{"compound": "S₃SeSnTi", "system": "neutral S vacancy defect (site 4 of 6) in a sheet, 36-atom supercell", "method": "DFT-LDA", "remark": "doubtful", "electron affinity [eV]": 5.66}
{"compound": "φ-AgIn₂", "space_group": "I4/mcm", "system": "Y substituting for In, 1/16 substitution", "method": "PET-MAD-S 1.6 (machine-learned potential)", "substitution energy [eV]": -1.48}